Simulation summary

Bi2Se3 (bismuth triselenide), nanosheet, bilayer, one layer rotated by 180°, Se directly above Se by PBE+D4 → calculated smallest direct gap 0.816 eV
SbBiSeTe2, sheet, two layers, turned 180°, Te over Te by PBE+D3 → electron affinity 4.55 eV
HfSiO4 [P21/c] by DFT (PBE) → electron effective mass 1.42 m_e
ZrHfS4 [P-3m1], 3/3 superlattice by PBE+D3(BJ) → density 5.085 g/cm³, mean distance to the nearest neighbour 2.546 Å, lattice constant a 3.617 Å, lattice constant c 34.40 Å, mean distance from Zr to its 6 nearest neighbours 2.553 Å, mean distance from Hf to its 6 nearest neighbours 2.540 Å
GaBPSb [P3m1] by DFT-LDA → lattice constant a 3.717 Å, lattice constant c 6.224 Å, density 5.202 g/cm³, mean distance to the nearest neighbour 2.135 Å, mean distance from Ga to its 4 nearest neighbours 2.387 Å
Cu2CeSiGe [I4mm] by DFT (PBE) → volume 17.0 Å³/atom
In2SeS, sheet by HSE06 hybrid DFT → calculated smallest direct gap 2.703 eV
Cd4TeSSe2 [P3m1], 1/1 superlattice by DFT (PBEsol) → volume 28.8 Å³/atom
ZrS2 (zirconium disulphide), nanosheet, bilayer, one layer rotated by 180°, S directly above S by PBE+D3(BJ) → binding energy of the two layers 0.269 J/m²
Zr2S3Te [C2] by r2SCAN meta-GGA → hole mass (harmonic mean over directions) 1.310 m_e
GaInSSe, nanosheet, double layer, interlayer rotation 180°, Se at the S top site by r2SCAN+D3(BJ) (remark: doubtful) → ionization potential 6.05 eV
Zr2Hf2CN3 [C2/m], 2/2 superlattice by PET-OMat-S (machine-learned potential) → volume 12.1 Å³/atom